We ran DFT (PBEsol) on Al substituting for W in tungsten phosphide (WP2) in Cmc2_1 (substituted fraction x = 1/12) and found that its density of states within about 0.4 eV of the Fermi level is 0.220 states/eV per atom. When a neutral Fe vacancy in FeCoP4 in P2/m (24-atom cell) is calculated with DFT (PBEsol), the density of states within about 0.4 eV of the Fermi level is 0.274 states/eV per atom, the spin polarisation near the Fermi level is 1.66 %, the net spin moment of the cell is 0.299 μB and the largest spin moment on one atom is 0.115 μB. When hafnium palladium silicide (HfPdSi) in P2_1/m is calculated with hybrid DFT (HSE06), the density of states within about 0.4 eV of the Fermi level is 0.203 states/eV per atom. When neutral C at an interstitial site in Ir7Zn intermetallic in Fm-3m (supercell of 32 atoms) is calculated with r2SCAN+SOC (remark: doubtful), the density of states within about 0.4 eV of the Fermi level is 0.743 states/eV per atom. When lanthanum molybdenum tungsten nitride (La3Mo2WN6) in C2/m is calculated with hybrid DFT (HSE06), the density of states within about 0.4 eV of the Fermi level is 0.255 states/eV per atom, the shear modulus (Hill average) is 123.3 GPa, the Young's modulus (Hill average) is 306.6 GPa, the Poisson's ratio (Hill average) is 0.243, the longitudinal speed of sound in a polycrystal is 6.518 km/s and the transverse speed of sound in a polycrystal is 3.800 km/s. When Pd2P in Cmc21 is calculated with HISS, the density of states within about 0.4 eV of the Fermi level is 0.220 states/eV per atom. When a neutral Sn vacancy in CaLa2SnN in P4/mmm (30-atom cell) is calculated with hybrid DFT (HSE06), the density of states within about 0.4 eV of the Fermi level is 0.481 states/eV per atom. We ran r2SCAN+SOC on SrAg3Al2 intermetallic in P6/mmm and found that its density of states within about 0.4 eV of the Fermi level is 0.424 states/eV per atom. When Hf substituting for Y in Y2Ru3Co intermetallic in R-3m (25% Hf substitution) is calculated with DFT (r2SCAN), the density of states within about 0.4 eV of the Fermi level is 0.854 states/eV per atom, the spin polarisation near the Fermi level is -13.93 %, the net spin moment of the cell is 1.512 μB and the largest spin moment on one atom is 1.563 μB. When Nb substituting for Ti in titanium tantalum aluminum carbide (TiTa5Al2C4) in P3m1 (substituted fraction x = 1/4) is calculated with DFT (r2SCAN), the density of states within about 0.4 eV of the Fermi level is 0.259 states/eV per atom. When NbCrCN in P4/mmm is calculated with BEEF-vdW, the density of states within about 0.4 eV of the Fermi level is 0.379 states/eV per atom and the largest spin moment on one atom is 2.532 μB. We ran EV93 on a neutral Ag vacancy (site 3 of 4) in Ag2In in P-6m2 (48-atom cell) (remark: doubtful) and found that its density of states within about 0.4 eV of the Fermi level is 0.254 states/eV per atom. When neutral C at an interstitial site in zirconium germanide (ZrGe) in Cmcm (supercell of 24 atoms) is calculated with DFT (r2SCAN), the density of states within about 0.4 eV of the Fermi level is 0.372 states/eV per atom. We ran DFT (PBEsol) on Zr3Nb2HfGeSi2 in Amm2 and found that its density of states within about 0.4 eV of the Fermi level is 0.535 states/eV per atom and its highest zone-centre vibration of the computed cell is 385.0 cm⁻¹. When Zn substituting for B (next to 3 As and 1 P) in B4NP2As in Cm (substituted fraction x = 1/16) is calculated with DFT-LDA, the density of states within about 0.4 eV of the Fermi level is 0.070 states/eV per atom. When a neutral Ag vacancy (site 2 of 4) in Pt3Ag2 in P1 (30-atom cell) is calculated with DFT (r2SCAN), the density of states within about 0.4 eV of the Fermi level is 0.817 states/eV per atom. We ran DFT (PBEsol) on chromium tin sulfide (Cr4SnS8) in F-43m and found that its density of states within about 0.4 eV of the Fermi level is 0.318 states/eV per atom, its spin polarisation near the Fermi level is 66.41 % and its largest spin moment on one atom is 2.657 μB. When neutral Sc on the Co site in Sc4RuCo intermetallic in I422 (supercell of 24 atoms) is calculated with HSE03, the density of states within about 0.4 eV of the Fermi level is 0.848 states/eV per atom. We ran DFT (r2SCAN) on Mg5Zn3 in P63/mcm and found that its density of states within about 0.4 eV of the Fermi level is 0.327 states/eV per atom. When Mo substituting for W in ScWCr4 in F-43m (25% Mo) is calculated with AM05, the density of states within about 0.4 eV of the Fermi level is 0.791 states/eV per atom. We ran DFT (PBEsol) on Sc5GeSe2S3 in C2/m and found that its density of states within about 0.4 eV of the Fermi level is 0.223 states/eV per atom, its shear modulus (Hill average) is 54.06 GPa, its Young's modulus (Hill average) is 132.2 GPa, its highest zone-centre vibration of the computed cell is 302.6 cm⁻¹, its energy of mixing from Sc5GeSe5 and Sc5GeS5 in the C2/m structure is 12.05 meV/atom and its Poisson's ratio (Hill average) is 0.222. When ScRuSi in P-62m is calculated with DFT-LDA, the density of states within about 0.4 eV of the Fermi level is 0.307 states/eV per atom. When Al2Ga2Rh3RuTa4 in Imm2 is calculated with hybrid DFT (HSE06), the density of states within about 0.4 eV of the Fermi level is 0.331 states/eV per atom and the energy of mixing from Ta2Rh2GaAl and Ta2Ru2GaAl in the P-6m2 structure is -15.66 meV/atom. We ran DFT (PBEsol) on yttrium manganese aluminum sulfide (YMnAlS4) in Imma (remark: not the ground state) and found that its density of states within about 0.4 eV of the Fermi level is 0.174 states/eV per atom, its spin polarisation near the Fermi level is 60.67 % and its largest spin moment on one atom is 4.245 μB. We ran DFT (PBEsol) on Sr3Pd4Sn7 intermetallic in P-1 and found that its density of states within about 0.4 eV of the Fermi level is 0.447 states/eV per atom. When a neutral vacancy on the Zn sublattice (site 2 of 2) in CaAu6Zn6 intermetallic in C2/m (supercell of 26 atoms) is calculated with hybrid DFT (HSE06), the density of states within about 0.4 eV of the Fermi level is 0.264 states/eV per atom. We ran r2SCAN+SOC on Si substituting for C (next to 3 Ta and 3 Ti) in titanium tantalum aluminum carbide (Ti2TaAlC2) in P-3m1 (substituted fraction x = 1/16) and found that its density of states within about 0.4 eV of the Fermi level is 0.324 states/eV per atom. When Mo substituting for Ta (site 2 of 4) in Ta4Nb4AsP7 in Cm (1 in 8) is calculated with hybrid DFT (HSE06), the density of states within about 0.4 eV of the Fermi level is 0.210 states/eV per atom. We ran AM05 on lithium magnesium cobalt nitride (Li2MgCoN2) in R3m (remark: not the ground state) and found that its density of states within about 0.4 eV of the Fermi level is 0.470 states/eV per atom, its spin polarisation near the Fermi level is -24.99 % and its largest spin moment on one atom is 1.710 μB. We ran r2SCAN+SOC on neutral Y on the Bi site in BiY4As2Se in P2/m (supercell of 32 atoms) and found that its density of states within about 0.4 eV of the Fermi level is 0.487 states/eV per atom. When a neutral Ca-on-Sr antisite in SrCaAuSi3 in Fmmm (24-atom cell) is calculated with DFT (r2SCAN), the density of states within about 0.4 eV of the Fermi level is 0.192 states/eV per atom. We ran optPBE-vdW on Gd substituting for Ti in zirconium titanium selenide (ZrTiSe4) in P2/m (substituted fraction x = 1/4) and found that its density of states within about 0.4 eV of the Fermi level is 0.249 states/eV per atom, its spin polarisation near the Fermi level is 2.59 %, its net spin moment of the cell is 6.906 μB and its largest spin moment on one atom is 6.745 μB.